Simulation summary

- Co2NiCuAl4 (Pmm2), Ru substituting for Co (site 1 of 2), 1 in 8: r²SCAN DOS within ~0.4 eV of EF 0.373 states/eV per atom
- Pd-Au compound Pd4Au7 (P-1, triclinic): OFR2 DOS within ~0.4 eV of EF 0.475 states/eV per atom